Within BEEF-vdW on rescaled rev-vdW-DF2 geometries, a layer of atomic F on the Cu(111) surface (9.9 F/nm²) (remark: the same calculation in rev-vdW-DF2 missed its lab check on pure metals) is found to have a mean adsorption energy per F atom (F taken from gaseous HF minus ½ H2, negative if exothermic) of -0.06 eV. a layer of atomic F on the Ir(111) surface (5.2 F atoms/nm²) was studied in RPBE on rescaled rev-vdW-DF2 geometries (remark: the same calculation in rev-vdW-DF2 missed its lab check on pure metals; metastable, as a structure with another adatom moved lies lower), where its mean adsorption energy per F atom (F taken from gaseous HF minus ½ H2, negative if exothermic) equals 0.49 eV. Within rev-vdW-DF2, a layer of atomic F on the stepped Mo(321) surface (5.4 F/nm²) (remark: this method missed its lab check on pure metals) is found to have a mean adsorption energy per F atom (F taken from gaseous HF minus ½ H2, negative if exothermic) of -1.93 eV. a layer of atomic F on the Si-terminated C54-TiSi2(111) surface (axes a < b < c, 4.4 F atoms/nm²) was studied in RPBE on rescaled rev-vdW-DF2 geometries (remark: the same calculation in rev-vdW-DF2 missed its lab check on pure metals; the clean surface is partly reconstructed; metastable, as a structure with another adatom moved lies lower), where its mean adsorption energy per F atom (F taken from gaseous HF minus ½ H2, negative if exothermic) equals -0.96 eV. a layer of atomic F on the Si-terminated IrSi(011) surface (axes b < a < c, 10.2 F atoms/nm²) was studied in RPBE on rescaled rev-vdW-DF2 geometries (remark: the same calculation in rev-vdW-DF2 missed its lab check on pure metals; metastable, as a structure with another adatom moved lies lower), where its mean adsorption energy per F atom (F taken from gaseous HF minus ½ H2, negative if exothermic) equals -0.67 eV. a layer of atomic F on the Si-terminated tetragonal MoSi2(112) surface (4.8 F/nm²) was studied in BEEF-vdW on rescaled rev-vdW-DF2 geometries (remark: the same calculation in rev-vdW-DF2 missed its lab check on pure metals), where its mean adsorption energy per F atom (F taken from gaseous HF minus ½ H2, negative if exothermic) equals -1.59 eV. Within r2SCAN+rVV10 on rescaled rev-vdW-DF2 geometries, a layer of atomic F on the Ni/Si-terminated NiSi(111) surface (axes b < a < c, 5.2 F atoms/nm²) (remark: the same calculation in rev-vdW-DF2 missed its lab check on pure metals) is found to have a mean adsorption energy per F atom (F taken from gaseous HF minus ½ H2, negative if exothermic) of -1.78 eV.